Simulation summary

r2SCAN meta-GGA gives Rb4H4TeS3 in Cm (remark: without LO-TO splitting) a highest optical phonon frequency at Γ of 4283 cm⁻¹.